Simulation summary

Task: estimate the MACE-MPA-0 (machine-learned potential) result for Ir3Ta [R-3m, rhombohedral] (remark: without LO-TO splitting).
Answer: highest optical phonon frequency at Γ 191 1/cm

Q: What does SevenNet-l3i5 (machine-learned potential) give for CuCdAlSe3 [Cm] (remark: without LO-TO splitting)?
A: The highest optical phonon frequency at Γ is 351 1/cm.

Task: estimate the SevenNet-0 (machine-learned potential) result for FeNi2Ag [P4/mmm] (remark: doubtful: it relaxed to a cell whose proportions differ from the given one's by over 8%; without LO-TO splitting).
Answer: highest optical phonon frequency at Γ 239 1/cm

Task: estimate the MACE-MPA-0 (machine-learned potential) result for HfNbCSi [R3m] (remark: without LO-TO splitting).
Answer: highest optical phonon frequency at Γ 497 1/cm

Task: estimate the HISS result for GaCoMoC [P63mc, hexagonal] (remark: without LO-TO splitting).
Answer: highest optical phonon frequency at Γ 658 1/cm

Q: What does rVV10 give for ReSnTe4 [C2/m, monoclinic] (remark: without LO-TO splitting)?
A: The highest optical phonon frequency at Γ is 153 1/cm.

Q: What does SevenNet-0 (machine-learned potential) give for HgZnSb [P63mc, hexagonal] (remark: without LO-TO splitting)?
A: The highest optical phonon frequency at Γ is 114 1/cm.

Q: What does N12 give for ULi4O5 [I4/m, tetragonal] (+0.75% biaxial strain in the (001) plane) (remark: without LO-TO splitting)?
A: The highest optical phonon frequency at Γ is 713 1/cm.